First-principles data

According to HSE, Li4ZnN2 (space group R-3m) has a calculated E_g^dir of 3.12 eV.

At the HSE level, NaPO₃ (space group P-1) shows a calculated E_g^dir of 7.33 eV.

According to HSE06+D3, CaIn₂Se₄ (space group Pnma) has a calculated E_g^dir of 1.73 eV, a calculated fundamental gap including spin–orbit effects of 1.59 eV, a density ρ of 5.88 g cm⁻³ and a formation energy ΔE_cp relative to the most competing phases of 0 meV atom⁻¹.

According to r²SCAN, SrLa₂O₄ (space group Cmcm) has a calculated E_g^dir of 3.16 eV.

At the HSE level, LiAsO₃ (space group R3c) shows a calculated E_g^dir of 3.63 eV, a density ρ of 5.13 g cm⁻³ and a formation energy ΔE_cp relative to the most competing phases of 161 meV atom⁻¹. Experimentally, LiAsO3 (C2/c) has a density of 3.66 g/cm³ (single crystal, pycnometry).

According to HSE, Hg2AlBr2Cl3 (space group P21) has a calculated E_g^dir of 3.44 eV and a calculated fundamental gap including spin–orbit effects of 3.42 eV.

At the r2SCAN+rVV10 level, SrMgTe₂ (space group P2/m) shows a calculated E_g^dir of 2.26 eV.

According to HSE, Ba₃GaN₃ (space group P6₃/m) has a calculated E_g^dir of 1.29 eV.